Crystal  Space group  Case  Theory  Remark  Result
tetragonal barium calcium antimonide BaCaSb  No. 129  -  DFT (PBEsol)  -  volume 35.6 Å³/atom
1T-vanadium(IV) sulfide  No. 164  +1.2% strain applied along the [11-20] axis  r2SCAN+D3(BJ)  -  lowest optical phonon at the zone centre (negative if imaginary) 118.0 cm⁻¹
tetragonal Pt-Pd-Al compound Pt4Pd3Al  No. 139  -  DFT (r2SCAN)  -  density of states within about 0.2 eV of the Fermi level 1.050 states/eV per atom
In2Au3Sb5  R3m  on the lattice of In2Ga3Sb5  DFT (LDA)  -  calculated band gap 0.00 eV
rhombohedral AuGeAs  No. 160  -  DFT (r2SCAN)  -  electron effective mass 0.18 m_e
TiAl3-type Pd3In  I4/mmm  +0.75% uniaxial strain along [110]  MVS  -  calculated band gap 0.00 eV
orthorhombic Zr-Au-Ga compound Zr2AuGa  No. 47  -  hybrid DFT (HSE06)  -  volume 19.1 Å³/atom
tetragonal FrNa2AsS4  No. 121  +0.75% (100) biaxial strain  DFT (r2SCAN)  -  energy relative to the unstrained cell 0.376 meV/atom; mean in-plane stress, positive in tension 0.272 GPa
orthorhombic Rh-Ag-Cu compound RhAgCu2  No. 25  -  mBEEF  -  density of states within about 0.2 eV of the Fermi level 0.767 states/eV per atom; mean Fermi velocity 3.477 10⁵ m/s
rhombohedral gallium magnesium germanide GaMg2Ge  No. 160  -  DFT (PBEsol)  -  elastic constant C13 35.44 GPa; elastic constant C33 62.63 GPa; elastic constant C44 10.54 GPa; Drude plasma energy (mean over directions) 6.020 eV; Drude plasma energy (in the basal plane) 5.012 eV; Drude plasma energy (along c) 7.648 eV
TiO2  Pna21  -2% uniaxial strain along [010]  LDA+U  -  energy relative to the unstrained cell 0.901 meV/atom; uniaxial stress, positive in tension -0.582 GPa
Na2CdSiSe2Te2  C2  -  DFT (PBEsol)  without LO-TO splitting  highest zone-center phonon 431 cm-1